Simulation summary

H2S adsorbed at the bare (-111) face of monoclinic ZrO2 (coverage 0.75 per nm², reacted: split into SH (on Zr) and H (on O), 1 S-H bond opened) was studied in HSE06-D3//r2SCAN+rVV10 (remark: not checked against measurements; other products may be lower), where its reactive adsorption energy E_ads vs. gas-phase adsorbate (more negative = stronger binding) equals -1.64 eV.
Within rev-vdW-DF2, trimethylsilyl chloride adsorbed on the bare (100) surface of TiN (coverage 0.86 per nm², reacted: split into SiC3H9 (on N and Ti) and Cl (on Ti), 1 Si-Cl bond opened) (remark: the same calculation in r2SCAN+rVV10 missed its lab check; other products may be lower) is found to have a reactive adsorption energy E_ads vs. gas-phase adsorbate (more negative = stronger binding) of -1.12 eV.
ClF3 adsorbate on the (101) surface of α-cristobalite SiO2 with a single silanol coverage of 4.9 per nm² (coverage 0.61 per nm², reacted: split into OHF2Cl (with OH from the surface, unbound) and F (on Si), 1 Cl-F bond opened) was studied in r2SCAN+rVV10 (remark: this method missed its lab check; other products may be lower), where its reactive adsorption energy E_ads vs. gas-phase adsorbate (more negative = stronger binding) equals -1.06 eV.
Zr(NEtMe)4 adsorbed on amorphous InGaZnO4 with 6.9 OH per nm² (coverage 0.43 per nm², reacted: ZrC12H33N4 (with H from the surface, on Ga and O)) was studied in RPBE-D3//r2SCAN+rVV10 (remark: not checked against measurements; one small patch, and a learned potential made the glass; the surface is metastable, as it has a lower form; other products may be lower), where its reactive adsorption energy E_ads vs. gas-phase adsorbate (more negative = stronger binding) equals -3.57 eV.
SiMe3(OEt) adsorbed on bare α-MoO3(010) (coverage 0.77 per nm², reacted: split into SiC4H11O (on O) and CH3O (with O from the surface, unbound), 1 Si-C bond opened) was studied in rev-vdW-DF2//r2SCAN+rVV10 (remark: not checked against measurements; other products may be lower), where its reactive adsorption energy E_ads vs. gas-phase adsorbate (more negative = stronger binding) equals -0.65 eV.
Within ωB97M-V//r2SCAN+rVV10, adsorbed BCl3 on clean AlN(10-10) (coverage 1.08 per nm², reacted: split into BCl2 (on Al and N) and Cl (on Al), 1 B-Cl bond opened) (remark: not checked against measurements; other products may be lower) is found to have a reactive adsorption energy E_ads vs. gas-phase adsorbate (more negative = stronger binding) of -4.05 eV.
Within r2SCAN+rVV10, HCOOH(ads) on clean Rh(111) (coverage 1.01 per nm², reacted: split into CHO2 (on Rh) and H (on Rh), 1 C-H bond opened) (remark: this method missed its lab check; other products may be lower) is found to have a reactive adsorption energy E_ads vs. gas-phase adsorbate (more negative = stronger binding) of -1.52 eV.
(3-dimethylaminopropyl)dimethylindium adsorbed on bare β-Ga2O3(010) (coverage 0.73 per nm², reacted: split into InC6H15N (on Ga and O) and CH3 (on Ga), 1 In-C bond opened) was studied in rev-vdW-DF2//r2SCAN+rVV10 (remark: not checked against measurements; the surface is metastable, as it has a lower form; other products may be lower), where its reactive adsorption energy E_ads vs. gas-phase adsorbate (more negative = stronger binding) equals -3.17 eV.
trifluoroacetylacetone (enol) adsorbed on Si(100)-(2×1), with one H on each dimer atom (coverage 0.85 per nm², reacted: C5H6O2F3 (with H from the surface, on Si), 1 O-H bond opened and 1 O-H bond formed) was studied in r2SCAN+rVV10 (remark: not checked against measurements; other products may be lower), where its reactive adsorption energy E_ads vs. gas-phase adsorbate (more negative = stronger binding) equals -1.40 eV.
Si(nPr)Cl3 adsorbed on bare monoclinic WO3(001) (coverage 0.92 per nm², reacted: split into SiC3H7Cl2 (on O and W) and Cl (on W), 1 Si-Cl bond opened) was studied in RPBE-D3//r2SCAN+rVV10 (remark: not checked against measurements; other products may be lower), where its reactive adsorption energy E_ads vs. gas-phase adsorbate (more negative = stronger binding) equals -0.45 eV.
HF on Mo(110) with one threefold-hollow O per two surface Mo atoms in a (2×1) arrangement (coverage 0.89 per nm², reacted: split into F (on Mo) and H (on Mo), 1 F-H bond opened) was studied in vdW-DF2 (remark: not checked against measurements; other products may be lower), where its reactive adsorption energy E_ads vs. gas-phase adsorbate (more negative = stronger binding) equals -1.18 eV.
Hf(NMe2)4 adsorbed on Si0.5Ge0.5(100)-(2×1), with one Cl on each dimer atom (coverage 0.82 per nm², reacted: HfC8H24N4Cl (with Cl from the surface, on Si)) was studied in RPBE-D3//r2SCAN+rVV10 (remark: not checked against measurements; one random arrangement of the alloy; other products may be lower), where its reactive adsorption energy E_ads vs. gas-phase adsorbate (more negative = stronger binding) equals -0.64 eV.
SiHCl3 adsorbed on bare NiSi(010), in the setting Pnma, whose b is the shortest axis (coverage 0.89 per nm², reacted: split into SiHCl2 (on Ni and Si) and Cl (on Si), 1 Si-Cl bond opened) was studied in r2SCAN+rVV10 (remark: not checked against measurements; the thin slab distorts; the surface is metastable, as it has a lower form; other products may be lower), where its reactive adsorption energy E_ads vs. gas-phase adsorbate (more negative = stronger binding) equals -2.07 eV.
Within vdW-DF2, butanal adsorbed on Co(0001), with a full layer of H in fcc hollows (coverage 1.19 per nm², reacted: C4H9O (with H from the surface, on Co)) (remark: not checked against measurements; other products may be lower) is found to have a reactive adsorption energy E_ads vs. gas-phase adsorbate (more negative = stronger binding) of -0.75 eV.
HBr adsorbed on germanium (100)-(2×1) with one OH and one H on every dimer, the OH groups lined up on the same side of the row (coverage 0.78 per nm², reacted: split into Br (unbound) and H (on O), 1 Br-H bond opened) was studied in HSE06-D3//r2SCAN+rVV10 (remark: not checked against measurements; other products may be lower), where its reactive adsorption energy E_ads vs. gas-phase adsorbate (more negative = stronger binding) equals -1.00 eV.
SiI4(ads) on clean W(110) (coverage 0.88 per nm², reacted: split into Si (on W) and 4 × I (on W), 4 I-Si bonds opened) was studied in rev-vdW-DF2 (remark: the same calculation in r2SCAN+rVV10 missed its lab check), where its reactive adsorption energy E_ads vs. gas-phase adsorbate (more negative = stronger binding) equals -8.43 eV.
Within rev-vdW-DF2, Cl2/H(1 ML, fcc)/Ru(0001) (coverage 0.99 per nm², reacted: split into 2 × Cl (on Ru), 1 Cl-Cl bond opened) (remark: not checked against measurements; other products may be lower) is found to have a reactive adsorption energy E_ads vs. gas-phase adsorbate (more negative = stronger binding) of -1.95 eV.
Within RPBE-D3//r2SCAN+rVV10, SiMe3Cl adsorbed on fluorinated bixbyite In2O3(111), with 3.4 bridging F per nm² (coverage 0.56 per nm², reacted: split into SiC3H9F (with F from the surface, unbound) and Cl (on In), 1 Si-Cl bond opened) (remark: not checked against measurements; other products may be lower) is found to have a reactive adsorption energy E_ads vs. gas-phase adsorbate (more negative = stronger binding) of -1.62 eV.
Within r2SCAN+rVV10, O2 adsorbate on a bare β-Si3N4(0001) slab (coverage 0.67 per nm², reacted: split into O (on N and Si) and O (on Si), 1 O-O bond opened) (remark: not checked against measurements; the surface is metastable, as it has a lower form; other products may be lower) is found to have a reactive adsorption energy E_ads vs. gas-phase adsorbate (more negative = stronger binding) of -2.65 eV.
Within HSE06-D3//r2SCAN+rVV10, H2O adsorbed on bare amorphous HfO2 (coverage 0.84 per nm², reacted: split into OH (on Hf) and H (on O), 1 O-H bond opened) (remark: not checked against measurements; one small patch, and a learned potential made the glass; other products may be lower) is found to have a reactive adsorption energy E_ads vs. gas-phase adsorbate (more negative = stronger binding) of -1.82 eV.
Within rev-vdW-DF2, HCl adsorbed on bare Ta(110) (coverage 0.81 per nm², reacted: split into Cl (on Ta) and H (on Ta), 1 Cl-H bond opened) (remark: the same calculation in r2SCAN+rVV10 missed its lab check; other products may be lower) is found to have a reactive adsorption energy E_ads vs. gas-phase adsorbate (more negative = stronger binding) of -3.48 eV.
Within r2SCAN+rVV10, HfCp2Me2 adsorbed on bare θ-TaN(0001), ending in Ta (coverage 1.12 per nm², reacted: split into HfC11H13 (on Ta) and CH3 (on Ta), 2 Hf-C bonds opened and 1 Hf-H bond formed) (remark: this method missed its lab check; the surface is metastable, as it has a lower form; other products may be lower) is found to have a reactive adsorption energy E_ads vs. gas-phase adsorbate (more negative = stronger binding) of -5.06 eV.
SiCl4 adsorbed at a hydroxylated wurtzite ZnO(0001) surface bearing 5.6 OH in bridging sites per nm² (coverage 0.92 per nm², reacted: split into SiCl3 (on O) and Cl (on Zn), 1 Si-Cl bond opened) was studied in ωB97M-V//r2SCAN+rVV10 (remark: not checked against measurements; the slab has an unscreened polarization field; other products may be lower), where its reactive adsorption energy E_ads vs. gas-phase adsorbate (more negative = stronger binding) equals -3.54 eV.
Within r2SCAN+rVV10, SiMe3Cl adsorbed on bare α-Al2O3(0001) (coverage 0.73 per nm², reacted: split into SiC3H9 (on O) and Cl (on Al), 1 Si-Cl bond opened) (remark: not checked against measurements; other products may be lower) is found to have a reactive adsorption energy E_ads vs. gas-phase adsorbate (more negative = stronger binding) of -2.12 eV.